{"formula": "an adatom of Br on free-standing monolayer 2H-MoTe2", "xc": "HSE06", "remark": "such values missed their lab check", "(0/+) level relative to the valence band maximum [eV]": 0.29, "donor ionization energy (0/+) [eV]": 1.28, "(+1/0) charge transition level relative to the vacuum level [eV]": -4.93, "acceptor ionization energy (-/0) [eV]": 0.67, "(-/0) level's depth below the conduction band minimum [eV]": 0.90, "(0/-1) charge transition level relative to the vacuum level [eV]": -4.54}
{"formula": "Zr_i in amorphous InGaZnO4", "case": "charge state q = +4, arithmetic mean over cells", "xc": "HSE06 on r2SCAN geometries", "remark": "not checked against measurements; a learned potential made the glass; a lower path may be missing", "migration energy barrier to a distance of 10 Å, referenced to the lowest site [eV]": 4.05}
{"formula": "amorphous Ti72W18N10", "case": "melt-quenched, atoms at rest", "xc": "LDA + Kubo-Greenwood on PBEsol geometries", "remark": "the same calculation in r2SCAN missed its lab check on glasses; a learned potential made the glass", "residual resistivity [μΩ·cm]": 147}
{"formula": "a-InGaZnO (In:Ga:Zn = 5:1:6)", "case": "O atom (bonded to 4 In; 3.17 Å from the defect) at an O vacancy (charge 0; the missing O was bonded to 2 In and 2 Zn; nearest metals In at 1.7 Å, Zn at 1.7 Å, In at 2.4 Å, Zn at 2.7 Å and Zn at 3.1 Å)", "xc": "r²SCAN", "remark": "not checked against measurements; a learned potential made the glass; with the core hole its sign may differ", "ΔEB(O 1s, initial state) with respect to the pristine-film O average [eV]": -0.07, "O 1s binding energy shift without final-state effects, relative to the same atom in the absence of the defect [eV]": -0.23}
{"formula": "ZnInGaO4", "sg": "R3m", "case": "vacancy on Zn's site, ordered model, charge -2, no free-carrier scattering, 1e20 defects/cm³", "xc": "HSE06 (partly with r2SCAN force constants) + T-matrix and Boltzmann transport", "remark": "the same calculation in r2SCAN missed its lab check on dopants that give free carriers; the defect's scattering is probably a little low; the real, disordered material conducts heat much less well; a lower structure may have been missed; this charge state may not be the stable one", "mean phonon relaxation rate due to defect scattering at 1.5 THz [ns⁻¹]": 5.3}
{"formula": "C-type Y2O3", "case": "zinc substitutional on yttrium, Y sublattice position coordinated by 6 O atoms, mean separation 2.28 Å, total spin magnetization 1 μB (charge state 0), 0 μB (charge state -1)", "xc": "HSE06", "remark": "the same atoms are lower as another defect; such energies were too low in their lab check", "vertical luminescence energy for conduction-band electron capture, initial defect charge 0 [eV]": 3.35, "vertical electron photoionization energy of the defect in charge state -1 [eV]": 5.56}
{"formula": "Mo3Si", "sg": "Pm-3n, no. 223", "case": "phosphorus trapped by the silicon vacancy, nearest neighbors of P: 12 Mo", "xc": "r²SCAN", "minimum P-Mo distance [angstrom]": 2.73, "distance from P to the nearest ideal Si lattice site (vacant) [angstrom]": 0.00}
{"formula": "wurtzite GaN", "sg": "P63mc, no. 186", "case": "oxygen substitutional on nitrogen adjacent to a sulfur substitutional on nitrogen, spin state with total moment 1 μB for defect charge +1 and 0 μB for defect charge 0", "xc": "DD-r2SCAN", "remark": "one charge is never the lowest (negative U); the pair isn't bound at some charges", "ΔQ (+1/0) [amu^½ Å]": 4.47, "ΔR_max between charge states +1 and 0 [angstrom]": 0.69}
{"formula": "MgO", "sg": "Fm-3m, no. 225", "case": "cobalt substitutional on magnesium, charge 0, spin 3/2, about D2h symmetry, nucleus: O with 5 Mg at 2.09 to 2.10 Å and 1 Co at 2.12 Å, 2.12 Å from the atom with the most spin, mean of 2 alike", "xc": "r2SCAN on HSE06 geometries", "e²qQ/h for ¹⁷O [MHz]": -1.21, "spin-up minus spin-down electron count in the atom's Voronoi cell [electrons]": 0.058}
{"formula": "Ag/V(110), single adatom at a close-packed step", "xc": "transition-state theory on r2SCAN+rVV10 with PBEsol's prefactor", "remark": "this method missed its lab check on barriers", "step-edge diffusion hop rate per path along the lower side of the step at 25 °C [s⁻¹]": 1.1e+10, "step-edge diffusion hop rate per path along the lower side of the step at 100 °C [s⁻¹]": 3e+10}
{"formula": "CHOH adsorbed on C6H6-precovered Mo(110) with 1.7 C6H6 per nm²", "case": "A = 1.75 nm²", "xc": "rev-vdW-DF2", "remark": "this method missed its lab check on clean surfaces", "formation energy taking CH4(g), H2O(g) and H2(g) as reference states [eV]": 1.09}
{"formula": "solid Ti(C11H19N2)3(C2H2N3) (C11H19N2 has SMILES CC(C)(C)c1cc(C(C)(C)C)[n-]n1, C2H2N3 has SMILES c1nc[n-]n1)", "case": "crystal of discrete molecules packed in P21/c, 4 f.u. in the primitive cell", "xc": "PBE0-D4//rev-vdW-DF2", "remark": "the same calculation in rev-vdW-DF2 missed its lab check on differences between like compounds", "magnitude of the static lattice energy (vibrations neglected) [kJ/mol]": 152.6, "enthalpy of sublimation at 298 K, estimated as the static sublimation energy minus 2RT [kJ/mol]": 147.7, "van der Waals (D4) contribution to the static-lattice sublimation energy [kJ/mol]": 173.6}
{"formula": "short-circuited TiN(111)/wz-Al0.67Sc0.33N(0001)/TiN(111) heterostructure with each electrode terminated by its Ti plane", "case": "8 cation planes thick, ordered alloy with zigzag chains of the rarer cation, rock-salt TiN strained to fit the film, abrupt single-domain model, with 1/3 N removed and 1/3 O added for each outermost cation at its top interface, at the bottom electrode", "xc": "LDA on r2SCAN+rVV10 geometries", "remark": "the same calculation in r2SCAN+rVV10 missed its lab check; the electrode is strained by up to 5.6%; a band edge may be pinned at the Fermi level; includes any change in the interface's bonding", "Φn(P away from electrode) − Φn(P toward electrode) [eV]": -1.02}
{"formula": "α-AlF3(01-12), five-coordinated site", "case": "ligand transfer F* + AlCl(CH3)2 → Cl* + AlF(CH3)2, which hands Cl to a top Al atom (originally bonded to 5 F; already with 1 Cl in place of as many F), cell area 1.92 nm²", "xc": "r2SCAN+rVV10", "remark": "not checked against measurements", "ΔE_min of the bound states found relative to the separated reactants [eV]": -2.74}
{"formula": "amorphous In-Ga-Zn oxide (In:Ga:Zn = 2:3:1)", "case": "O atom (bonded to 1 In and 2 Ga at 1.84 to 2.43 Å), defect-free, quenched sample 6", "xc": "r2SCAN with semicore states", "remark": "such values missed their lab check; a learned potential made the glass", "¹⁷O NMR quadrupolar coupling parameter C_Q [MHz]": 6.09}
{"formula": "bixbyite In2O3", "sg": "Ia-3, no. 206", "case": "carbon substitutional on oxygen adjacent to interstitial hydrogen, charge 0, spin 1/2, about C1 symmetry, nucleus: In with 5 O at 2.14 to 2.22 Å and 1 C at 2.40 Å, 2.4 Å from the atom with the most spin", "xc": "HSE06", "remark": "this charge is never the stable one; the isotropic part lacks core polarization", "Fermi contact hyperfine parameter a of ¹¹⁵In [MHz]": -32.2, "¹¹⁵In dipolar hyperfine coupling T (A∥ = A_iso + 2T) [MHz]": 8.88}